[PBEsol+DMFT] MoSTe in R3m, +2% biaxial strain in the (0001) plane: largest lasting moment of a d shell in the paramagnet = 0.065 μB, largest instantaneous moment of a d shell = 1.776 μB
[WC] Fe5Ni in P4/mmm, +3% uniaxial strain along [001] (remark: not the ground state): density of states within about 0.2 eV of the Fermi level = 0.852 states/eV per atom, spin polarisation near the Fermi level = -22.25 %, largest spin moment on one atom = 2.481 μB